transfer of one oxygen atom from N₂O* to the surface, leaving N₂*, on Rh(111) initially covered with 1.9 EtCp groups/nm², supercell area of 1.57 nm² by RPBE//rev-vdW-DF2 (remark: not checked against measurements) → ΔrE for separately adsorbed species -2.57 eV
Ge(111), with one Br on each top Ge atom, etch step (*Ge)3GeBr + NH3(g) → (*Ge)3Ge(NH2) + HBr(g) (NH3 replacing Br), 1.25 nm² cell by HSE06-D3(BJ)//r2SCAN+rVV10 with a ωB97M-V cluster correction (remark: not checked against measurements; other bonds change too) → energy of reaction between the separated reactants and the separated products 0.82 eV, energy of the adsorbed product state with respect to the separated reactants 0.55 eV, E_des of the gaseous product 0.27 eV